## RbPbSb (Imm2), temperature: 600, doping: 20
a relaxation time of 10 fs in r2SCAN with spin-orbit coupling results
maximum n-type power factor at 600 K (τ = 10 fs): 85.7 μW/(cm K²)
p-type PF_max (600 K, τ = 10 fs): 51.1 μW/(cm K²)

## CaZn2P2 (P-3m1), temperature: 600, doping: 21
a relaxation time of 10 fs in r2SCAN with spin-orbit coupling results
maximum n-type power factor at 600 K (τ = 10 fs): 49.5 μW/(cm K²)
p-type PF_max (600 K, τ = 10 fs): 25.1 μW/(cm K²)

## K<sub>2</sub>NaP (F-43m), temperature: 600, doping: 21
a relaxation time of 10 fs in r2SCAN with spin-orbit coupling results
maximum n-type power factor at 600 K (τ = 10 fs): 4.8 μW/(cm K²)
p-type PF_max (600 K, τ = 10 fs): 48.8 μW/(cm K²)

## RbCuTe (Pmma)
a relaxation time of 10 fs in r2SCAN with spin-orbit coupling results
maximum n-type power factor at 600 K (τ = 10 fs): 11.2 μW/(cm K²)
p-type PF_max (600 K, τ = 10 fs): 21.9 μW/(cm K²)

## rubidium lithium titanium selenide (RbLi₃TiSe₄) (No. 215), temperature: 600, doping: 21
a relaxation time of 10 fs in r2SCAN with spin-orbit coupling results
maximum n-type power factor at 600 K (τ = 10 fs): 21.7 μW/(cm K²)
p-type PF_max (600 K, τ = 10 fs): 26.4 μW/(cm K²)

## alpha-PdCl<sub>2</sub> (Pnnm), temperature: 600, doping: 21
a relaxation time of 10 fs in r2SCAN with spin-orbit coupling results
maximum n-type power factor at 600 K (τ = 10 fs): 48.2 μW/(cm K²)
p-type PF_max (600 K, τ = 10 fs): 39.2 μW/(cm K²)

## KAg3TiSe4 (P-43m)
a relaxation time of 10 fs in r2SCAN with spin-orbit coupling results
maximum n-type power factor at 600 K (τ = 10 fs): 19.1 μW/(cm K²)
p-type PF_max (600 K, τ = 10 fs): 36.8 μW/(cm K²)

## CsNbBr<sub>6</sub> (F-43m), temperature: 600, doping: 21
a relaxation time of 10 fs in r2SCAN with spin-orbit coupling results
maximum n-type power factor at 600 K (τ = 10 fs): 25.9 μW/(cm K²)
p-type PF_max (600 K, τ = 10 fs): 33.3 μW/(cm K²)

## CdI2-type SnSe<sub>2</sub>
a relaxation time of 10 fs in r2SCAN with spin-orbit coupling results
maximum n-type power factor at 600 K (τ = 10 fs): 42.2 μW/(cm K²)
p-type PF_max (600 K, τ = 10 fs): 51.4 μW/(cm K²)

## Na2AgBi (Cmcm), temperature: 600, doping: 19
a relaxation time of 10 fs in r2SCAN with spin-orbit coupling results
maximum n-type power factor at 600 K (τ = 10 fs): 30.9 μW/(cm K²)
p-type PF_max (600 K, τ = 10 fs): 47.4 μW/(cm K²)

## orthorhombic FeSe<sub>2</sub>, temperature: 600, doping: 21
r2SCAN with spin-orbit coupling results
maximum n-type power factor at 600 K (τ = 10 fs): 75.0 μW/(cm K²)
peak thermoelectric power factor (PF) for electrons along the most favorable axis at 600 K with a constant relaxation time of 10 fs: 86.8 μW/(cm K²)
m*<sub>cond</sub> (p = 10²¹ cm⁻³, T = 600 K): 1.79 m₀
p-type PF_max (600 K, τ = 10 fs): 36.1 μW/(cm K²)
p-type PF_max (best axis, 600 K, τ = 10 fs): 39.9 μW/(cm K²)